First-principles data

| Formula | Symmetry | Functional | Result |
|---|---|---|---|
| SrCaNiF6 | P-31c | r²SCAN+U | quadrupole coupling size (Ca) 2.38 MHz; highest NQR line (Ca) 0.511 MHz; field gradient Vzz (Ni) 0.057 ×10²¹ V/m²; field gradient's asymmetry (Ni) 0.00; quadrupole coupling size (Ni) 0.223 MHz; highest NQR line (Ni) 0.111 MHz |
| ZrTaC2 | P4/mmm, no. 123 | r2SCAN | quadrupole coupling size (Ta) 583 MHz; highest NQR line (Ta) 125 MHz |
| C14H28CoN2O12 | P-1 | r²SCAN+U+rVV10 | quadrupole coupling size (Co) 127 MHz; highest NQR line (Co) 27.0 MHz |
| CaAl2Ge2 | P63/mmc | r2SCAN | quadrupole coupling size (Al) 0.493 MHz; highest NQR line (Al) 0.148 MHz; field gradient Vzz (Ge) 1.53 ×10²¹ V/m²; field gradient's asymmetry (Ge) 0.00; quadrupole coupling size (Ge) 7.26 MHz; highest NQR line (Ge) 1.21 MHz |
| CuMgCoF6 | C2/c, no. 15 | r²SCAN+U | quadrupole coupling size (Mg) 7.18 MHz; highest NQR line (Mg) 2.09 MHz; field gradient Vzz (Co) 9.58 ×10²¹ V/m²; field gradient's asymmetry (Co) 0.33; quadrupole coupling size (Co) 97.3 MHz; highest NQR line (Co) 20.6 MHz |
| Li4RuSbO6 | C2, no. 5 | r2SCAN | quadrupole coupling size (Sb) 35.5 MHz; highest NQR line (Sb) 10.1 MHz |
| BaSb2Se4 | Cmcm, no. 63 | r²SCAN+rVV10 | quadrupole coupling size (Sb) 70.2 MHz; highest NQR line (Sb) 20.6 MHz |
| V2IrN | R-3m, no. 166 | r2SCAN | quadrupole coupling size (N) 0.126 MHz; highest NQR line (N) 0.095 MHz |